Calculated properties

compound; space group; system; method; remark; effective mass of electrons [m_e]; experiment
C10H10FeN4O10; P-1; P = 3 GPa; r2SCAN+rVV10; -; 2.63; -
CdN2W; P63/mmc; at the lattice parameters of ZnWN2; hybrid DFT (HSE06); doubtful; 0.34; -
Ga4Se3S; P63mc; at 6 GPa; r2SCAN+D3(BJ); -; 0.35; -
RbMgLiTe2; I-4m2; -; hybrid DFT (HSE06); -; 0.22; -
C13H10N4Te5; C2; (010) biaxial strain, ε = -1.5%; r2SCAN+D3(BJ); -; 2.90; -
InGaAl4Se6; Cm; +1.12% shear strain between [010] and [001]; rev-vdW-DF2; -; 0.26; -
S3Sb3ScTe3; Pm; -; rMS-RPBEl; doubtful; 0.47; -
Kr; Fm-3m; P = 6 GPa; r2SCAN+D3(BJ); -; 0.36; Kr (solid, Fm-3m) at ambient pressure: electron mass 0.5 m_e (from Wannier series of methyl iodide impurity, impurity absorption spectra)
Br2CsI4Rb; R-3m; -; DFT (r2SCAN); -; 0.89; -
C4H6N4O3S2; P-1; -; r2SCAN+D3(BJ)-ATM; -; 3.05; -
MgMnSe2; P-4m2; (001) biaxial strain, ε∥ = +2%, ε⊥ = 0; AM05; doubtful; 2.00; -
GaNbO6Pb2; Fm-3m; -; DFT (PBEsol); -; 0.26; -
KAg3CdC6N6; P312; -; DFT (PBEsol); doubtful: it relaxed to a cell whose proportions differ from the given one's by over 8%; 0.50; -
SbPSe4; P-1; -; vdW-DF-C09; -; 0.47; -
AgAuGeO2; C2/c; -; DFT (r2SCAN); doubtful; 0.36; -
tetragonal BiBrO; -; -; vdW-DF2; -; 0.35; -
elpasolite Cs2F6GaK; -; under uniaxial strain of +3% in the [001] direction; DFT (r2SCAN); -; 0.48; -
AgNa2VSe4; I-42m; on the lattice of KNa2VSe4; DFT (r2SCAN); -; 0.71; -
C12H8AgN5O3; C2; P = 1 GPa; rVV10; -; 2.26; -
Na2Sb2Se3Te; P1; -; HLE17; -; 0.40; -
Ag3P11; Cm; -; SCAN; -; 0.51; -
C26H18N4Ni; Cmc21; P = 3 GPa; DFT (r2SCAN); -; 2.09; -
In2Al6P5As3; P3m1; -; DFT-LDA; -; 0.34; -
HRbSeZn; R-3m; -; DFT (r2SCAN); -; 0.21; -
CH4N2S; P21/c; at 4 GPa; HISS; -; 1.28; -
ScZn2SbO6; R3; -; WC; -; 0.32; -
In3Ga4P6As; Cm; -2.25% biaxial strain in the (100) plane; DFT (r2SCAN); doubtful; 0.20; -
Zn5SeTe4; I-4; -; DFT (PBEsol); -; 0.08; -
S4SnSr3; Pm-3m; -; DFT (r2SCAN); -; 0.13; -
Mg2O5Y2; P63/mmc; at the lattice parameters of Mg2Sc2O5; hybrid DFT (HSE06); -; 0.56; -
BiGeSbTe4; -; isolated sheet; GLLB-SC; -; 0.12; -
AgBiCa2Se4; P2/m; -; DFT (r2SCAN); doubtful; 0.27; -